Computed values

DFT-r2SCAN run on Cs3BeF5 (I4/mcm) finished: number of electrons in occupied 5p states per Cs atom = 5.9, centroid of the occupied Cs 5p PDOS (E_VBM = 0) = -5.29 eV, number of electrons in occupied 2p states per F atom = 5.8, centroid of the occupied F 2p PDOS (E_VBM = 0) = -1.56 eV
DFT-r2SCAN run on TiTaB3 (Cmcm) finished: number of electrons in occupied 3d states per Ti atom = 2.9, centre of gravity of the occupied Ti 3d states with respect to the Fermi energy = -3.24 eV, number of electrons in occupied 5d states per Ta atom = 3.9, centre of gravity of the occupied Ta 5d states with respect to the Fermi energy = -3.56 eV, number of electrons in occupied 2p states per B atom = 2.6, centre of gravity of the occupied B 2p states with respect to the Fermi energy = -5.21 eV